Calculated properties

When the (110) surface of NiCu3 [P4/mmm] (8.8 Å film) is calculated with HISS, the calculated band gap is 0.00 eV. Experiment gives bulk Cu0.75Ni0.25 (alloy, Fm-3m) a band gap of 0 eV (metallic, no gap).
We ran PET-OMat-S (machine-learned potential) on palladium on the rhodium site (PdRh) in Ni4RhNb [F-43m, #216] (1 in 4) and found that its substitution energy is -0.19 eV.
We ran r²SCAN on the (100) surface of Zr4CoPt [I422] (6.5 Å film) and found that its avg. NN distance rNN is 2.565 Å, its z_max − z_min of the slab's atomic positions is 4.981 Å and its shortest interatomic contact is 2.460 Å.
When PtCo2Fe9 [P4/mmm, #123] is calculated with MS-B86bl, the density of states within about 0.4 eV of the Fermi energy is 0.545 states/eV per atom, the degree of spin polarisation around EF is -23.49 % and the maximum local spin moment is 2.810 Bohr magnetons.
When Ge2SeTe [R3m, #160] is calculated with HSE06, the formation energy from the elements is -0.11 eV atom⁻¹.
When the (001) surface of Cu2ZrS3 [C2/m] (19.2 Å film) is calculated with r²SCAN, the E_surf is 0.45 J m-2.
When neutral antisite arsenic on the antimony sublattice (AsSb) in AlGa6As5Sb2 [I-4m2, #119] (28-atom cell, from the pure elements) is calculated with BEEF-vdW (remark: doubtful: it includes the strain energy of another functional's geometry), the ΔEf is -0.84 eV.
We ran HISS+SOC on In2PSb [Cm, #8] and found that its calculated band gap is 0.66 eV.
When In2PbO4 [Fd-3m, #227] is calculated with r²SCAN, the formation energy from the elements is -1.65 eV atom⁻¹.
We ran PBEsol on GaAgSTe [Cc, #9] and found that its directionally averaged hole effective mass (harmonic mean) is 0.168 m_e, its arithmetic mean of the Voigt and Reuss shear moduli is 19.58 GPa, its VRH Young's modulus is 52.83 GPa, its VRH Poisson's ratio is 0.349 and its longitudinal wave velocity of the polycrystalline aggregate is 3.887 km s⁻¹.
We ran HSE06 on 3R graphite (C) and found that its calculated energy gap between occupied and unoccupied states is 0.047 eV.
We ran MACE-MPA-0 (machine-learned potential) on arsenic on the selenium site (AsSe) (site 3 of 4) in MoW3S2Se4Te2 [P3m1, #156] (1 in 12) (remark: doubtful: it includes the strain energy of another functional's geometry) and found that its substitution energy is 1.34 eV.
When the PdY5Te4(100) surface [I4/m, #87] (9.5 Å film) is calculated with r2SCAN+SOC (remark: doubtful), the density of states within about 0.2 eV of the Fermi energy is 0.693 states/eV per atom.
We ran PBEsol+DMFT on GaCr4AuS8 [F-43m, #216] (remark: not the ground state) and found that its max. long-lived d moment (PM state) is 3.049 Bohr magnetons and its maximum equal-time d-shell moment is 3.284 Bohr magnetons.
We ran r2SCAN+D3(BJ) on neutral antisite selenium on the tin sublattice (SeSn) in SnYSe2O [P4/nmm, #129] (30-atom cell, from the pure elements) and found that its ΔEf is 1.59 eV.
We ran PBEsol on a film with its surfaces parallel to the (11-20) planes of Cu4ScP2 (about 8 Å thick (on the ordered crystal's own axes), with Co for the outermost Cu) and found that its magnetic moment is 0.30 Bohr magnetons per atom.
When PbGe4O9 [P-6c2, #188] is calculated with MACE-MPA-0 (machine-learned potential), the maximum zone-centre phonon frequency ω_max of the modelled cell is 841.9 cm^-1.
When an atomically thin sheet of GeRhTe3 [R-3, #148] (2 layers) is calculated with rVV10, the electron affinity χ is 4.71 eV.
When Pt2Nd2O7 [Fd-3m, #227] is calculated with PBEsol, the maximum local spin moment is 2.831 Bohr magnetons.
When Ga9Au2Cu10Mg3Ca6 [C222, #21] (close pair) is calculated with SevenNet-l3i5 (machine-learned potential), the defect–defect interaction energy (negative if attractive) is 0.023 eV.
When the AgAuPd(100) surface [C2, #5] (9.2 Å film) is calculated with r²SCAN, the E_surf is 1.13 J m-2.
We ran r²SCAN on the InLaMgSr(110) surface [P4mm, #99] (13.9 Å film) and found that its avg. NN distance rNN is 3.373 Å, its z_max − z_min of the slab's atomic positions is 11.84 Å and its shortest interatomic contact is 3.260 Å.
When a film with its surfaces parallel to the (10-11) planes of MgB2 (about 11 Å thick) is calculated with PBEsol, the a-axis length is 3.061 Å, the length of lattice vector b is 8.793 Å, the avg. NN distance rNN is 1.935 Å and the distance between the outermost atomic planes is 8.854 Å.
When ScYO3 [R-3, #148] is calculated with r2SCAN+D3(BJ)-ATM, the formation energy from the elements is -3.86 eV atom⁻¹.
When the (010) surface of Tl2PdHgCl6 [C2/m] (10.2 Å film) is calculated with HSE12s, the calculated minimum direct energy gap is 3.187 eV.
We ran r2SCAN+D3(BJ) on W2S3Te [P2/m, #10] and found that its formation energy from the elements is -0.73 eV atom⁻¹.
We ran HSE06 on the CdMgS2(010) surface [Pna2_1, #33] (12.2 Å film) and found that its E_surf is 0.47 J m-2.
We ran GLLB-SC on Mg2HgS2Se [Cm, #8] and found that its average electron effective mass is 0.18 m_e.
When the CdAg2SiSeTe3(010) surface [Cm, #8] (4.4 Å film) is calculated with HISS+SOC, the calculated band gap is 2.76 eV.
When SnW2Ta [Ama2, #40] is calculated with MACE-MPA-0 (machine-learned potential), the formation energy from the elements is 0.16 eV atom⁻¹.
When tungsten on the niobium site (WNb) in CuNbHfSi2 [C2/m, #12] (1 in 6) is calculated with r2SCAN+SOC, the density of states within about 0.4 eV of the Fermi energy is 0.275 states/eV per atom.
When a neutral sulfur-site vacancy (VS) (site 2 of 3) in Hg7CdS3Te5 [P1, #1] (32-atom cell, from the pure elements) is calculated with PBEsol, the ΔEf is 1.27 eV.